{"compound": "Pb₂SnSTeSe", "space_group": "No. 63", "method": "PBEsol", "remark": "doubtful: the cell and its end members may not have kept one structure", "enthalpy of mixing ΔH_mix from the I4/mmm end members Pb₂SnSSe₂ and Pb₂SnSTe₂ [meV per atom]": 14.69}